Within rev-vdW-DF2+SOC, VSn3S2Se6 in #10 is found to have a magnetization M of 0.08 μB/atom.

Within vdW-DF-C09, CaCrF6 in Fm-3m (on the lattice of CaTiF6) is found to have a mean density of states in a window of roughly ±0.2 eV centred on E_F of 0.954 states/eV per atom, a near-E_F spin polarization of 100 % and a largest local magnetic moment (spin contribution) of 1.806 Bohr magnetons.

VW4Ge3 in #140 was studied in PET-OMAD-S (machine-learned potential), where its mean atomic volume equals 14.6 Å^3/atom.

TaPCl in #8 was studied in DFT-LDA, where its mean density of states in a window of roughly ±0.2 eV centred on E_F equals 0.313 states/eV per atom.

Within SevenNet-0 (machine-learned potential), RbNaRhF6 in #149 (remark: without LO-TO splitting) is found to have a highest optical phonon frequency at Γ of 541 cm-1.

Within r2SCAN meta-GGA, Y2Pt6Al in #12 ((001) biaxial strain, ε = +0.75%) is found to have a unit-cell edge length a of 9.672 Å, a length of lattice vector b of 5.621 Å, a lattice constant c of 6.200 Å, a D_calc of 13.99 g/cc, a ⟨d_NN⟩ of 2.587 Å and a distance from yttrium to the closest atom in its first coordination shell of 2.968 Å.

RbAs4N3O6 in #191 was studied in r2SCAN+D3(BJ), where its ΔH_f equals -1.05 eV/atom.

AgCo4 in #87 ((001) biaxial strain, ε = +1.5%) was studied in r2SCAN meta-GGA, where its mean density of states in a window of roughly ±0.2 eV centred on E_F equals 0.785 states/eV per atom, its near-E_F spin polarization equals -68.51 % and its largest local magnetic moment (spin contribution) equals 1.897 Bohr magnetons.